A neutral scandium-on-ruthenium antisite in rhombohedral Sc$_4$RuRh$_2$Sn [R-3m] (supercell size: 32 atoms, reference: pure elements) was studied in rMS-RPBEl (remark: doubtful: it includes the strain energy of another functional's geometry), where its E$_f$ equals 2.4 eV.
A neutral vacancy on the oxygen sublattice (3-fold site) in tetragonal Zr$_3$PbO$_8$ [I-42m] (supercell size: 24 atoms, reference: pure elements) was studied in SCAN+rVV10 (remark: doubtful: it includes the strain energy of another functional's geometry), where its E$_f$ equals 2.5 eV.
Within r²SCAN, a neutral vacancy on the strontium sublattice (site 1 of 2) in trigonal Sr$_3$TiAl$_2$O$_9$ [P-3m1] (supercell size: 45 atoms, reference: pure elements) is found to have an E$_f$ of 10.3 eV.
Within PET-OMAD-S (machine-learned potential), a neutral tellurium-on-lead antisite (site 2 of 3) in monoclinic Pb$_5$SnTe$_6$ [P2/m] (supercell size: 24 atoms, reference: pure elements) is found to have an E$_f$ of 1.6 eV.
A neutral aluminum-on-zinc antisite (site 2 of 3) in rhombohedral ScZn$_3$AlO$_6$ [R3m] (supercell size: 33 atoms, reference: pure elements) was studied in r²SCAN, where its E$_f$ equals -2.0 eV.
Within MACE-MPA-0 (machine-learned potential), a neutral Ca vacancy in Ca2LuSbO6 [R-3] (40-atom cell, from the pure elements) is found to have an E$_f$ of 7.6 eV.
Within HSE, a neutral vacancy on the titanium sublattice (6-fold site) in orthorhombic Ti$_3$Nb$_3$Si$_4$ [Amm2] (supercell size: 30 atoms, reference: pure elements) (remark: doubtful: it includes the strain energy of another functional's geometry) is found to have an E$_f$ of 4.2 eV.
A neutral Ru vacancy in Hf2RuSi2 [C2/m] (30-atom cell, from the pure elements) was studied in SOGGA (remark: doubtful: it includes the strain energy of another functional's geometry), where its E$_f$ equals 2.5 eV.
Within vdW-DF3-opt1, a neutral scandium-on-tin antisite (site 1 of 2) in tetragonal ScPt$_{12}$Sn$_3$ [P4/mmm] (supercell size: 32 atoms, reference: pure elements) (remark: doubtful: it includes the strain energy of another functional's geometry) is found to have an E$_f$ of -2.9 eV.
Within GGA-PBEsol, a neutral strontium-on-gold antisite in hexagonal SrPd$_3$Au$_2$ [P6/mmm] (supercell size: 36 atoms, reference: pure elements) is found to have an E$_f$ of 0.1 eV.
Within MS-B86bl, neutral interstitial tellurium in trigonal Cd$_2$Zn$_4$SeTe$_5$ [P3m1] (supercell size: 36 atoms, reference: pure elements) (remark: doubtful: it includes the strain energy of another functional's geometry) is found to have an E$_f$ of 2.2 eV.
Within SevenNet-l3i5 (machine-learned potential), a neutral vacancy on the zinc sublattice in hexagonal Ti$_3$ZnN$_2$ [P6$_3$/mmc] (supercell size: 48 atoms, reference: pure elements) is found to have an E$_f$ of 2.1 eV.
Within LDA, a neutral Pd-on-Ga antisite in SrMgPd2Ga [I-4m2] (25-atom cell, from the pure elements) (remark: doubtful: it includes the strain energy of another functional's geometry) is found to have an E$_f$ of 0.4 eV.
Within HSE, a neutral aluminum-on-ruthenium antisite (next to 9 Al, 4 Cu and 1 Ru) in orthorhombic Ru$_3$CuAl$_6$ [Amm2] (supercell size: 30 atoms, reference: pure elements) (remark: doubtful: it includes the strain energy of another functional's geometry) is found to have an E$_f$ of 1.8 eV.
A neutral vacancy on the aluminum sublattice (7-fold site) in monoclinic Sr$_3$Zn$_2$Al$_7$ [C2/m] (supercell size: 36 atoms, reference: pure elements) was studied in HSE (remark: doubtful: it includes the strain energy of another functional's geometry), where its E$_f$ equals 1.3 eV.
A neutral Ca vacancy in Ca2OsInO6 [P21/c] (40-atom cell, from the pure elements) was studied in SevenNet-l3i5+D3(BJ) (machine-learned potential) (remark: not the ground state), where its E$_f$ equals 6.0 eV.
A neutral vacancy on the calcium sublattice (16-fold site) in monoclinic Ca$_3$Pt$_7$Al$_2$ [C2/m] (supercell size: 36 atoms, reference: pure elements) was studied in BLYP (remark: doubtful: it includes the strain energy of another functional's geometry), where its E$_f$ equals 1.7 eV.
Within GGA-PBEsol, a neutral vacancy on the lead sublattice (site 1 of 2) in triclinic PbSnSe$_2$ [P-1] (supercell size: 24 atoms, reference: pure elements) is found to have an E$_f$ of 1.4 eV.
Within BEEF-vdW, a neutral silicon-on-gallium antisite (4-fold site) in orthorhombic La$_2$Pd$_4$Ga$_3$Si [C222] (supercell size: 30 atoms, reference: pure elements) (remark: doubtful: it includes the strain energy of another functional's geometry) is found to have an E$_f$ of -0.1 eV.
A neutral vacancy on the phosphorus sublattice in orthorhombic LaPSe [Pnma] (supercell size: 24 atoms, reference: pure elements) was studied in MS1 (remark: doubtful: it includes the strain energy of another functional's geometry), where its E$_f$ equals 0.9 eV.
A neutral Y-on-Mo antisite in Y3MoC3 [Cmcm] (28-atom cell, from the pure elements) was studied in GGA-PBEsol, where its E$_f$ equals 2.4 eV.
Within SG4, a neutral vacancy on the silicon sublattice (next to 3 Co, 4 Hf, 1 Si and 1 Zr) in orthorhombic Hf$_2$ZrCo$_2$Si$_3$ [Cmcm] (supercell size: 48 atoms, reference: pure elements) (remark: doubtful: it includes the strain energy of another functional's geometry) is found to have an E$_f$ of 3.7 eV.
A neutral Ge-on-Pd antisite in SrPdRhGe2 [P4/nmm] (30-atom cell, from the pure elements) was studied in GGA-PBEsol (remark: doubtful), where its E$_f$ equals 0.7 eV.
A neutral vacancy on the antimony sublattice in filled skutterudite BaFe$_4$Sb$_{12}$ (supercell size: 34 atoms, reference: pure elements) was studied in GGA-PBEsol, where its E$_f$ equals 2.7 eV.
Within GGA-PBEsol, a neutral vacancy on the tantalum sublattice in trigonal K$_3$ScTa$_2$O$_9$ [P-3m1] (supercell size: 30 atoms, reference: pure elements) is found to have an E$_f$ of 17.4 eV.
Within r²SCAN, a neutral sodium-on-bismuth antisite in monoclinic Na$_2$AcBiSe$_4$ [P2/m] (supercell size: 32 atoms, reference: pure elements) is found to have an E$_f$ of 1.0 eV.
Within HSE, a neutral vacancy on the antimony sublattice (4-fold site) in tetragonal MgLa$_2$Ni$_4$Sb$_3$ [P-4m2] (supercell size: 30 atoms, reference: pure elements) (remark: doubtful: it includes the strain energy of another functional's geometry) is found to have an E$_f$ of 4.8 eV.
Within r²SCAN, a neutral vacancy on the platinum sublattice (next to 6 Fe and 6 Pt) in tetragonal Fe$_4$Pt$_5$ [I4/mmm] (in the platinum-rich limit, using a cell of 27 atoms) is found to have an E$_f$ of 1.6 eV.
A neutral vacancy on the antimony sublattice (site 2 of 4) in orthorhombic In$_5$Al$_2$Sb$_7$ [Imm2] (supercell size: 28 atoms, reference: pure elements) was studied in r²SCAN, where its E$_f$ equals 3.3 eV.
A neutral magnesium-on-rhodium antisite in trigonal Mg$_3$RhAg$_2$ [P-3m1] (supercell size: 48 atoms, reference: pure elements) was studied in MACE-MPA-0 (machine-learned potential), where its E$_f$ equals 1.1 eV.
Within r²SCAN, a neutral indium-on-scandium antisite in rhombohedral Sc$_3$Ag$_3$InSe$_8$ [R-3m] (supercell size: 30 atoms, reference: pure elements) is found to have an E$_f$ of 3.2 eV.
A neutral arsenic-on-antimony antisite in tetragonal In$_7$As$_5$Sb$_2$ [I-4m2] (supercell size: 28 atoms, reference: pure elements) was studied in r2SCAN+rVV10 (remark: doubtful: it includes the strain energy of another functional's geometry), where its E$_f$ equals -0.3 eV.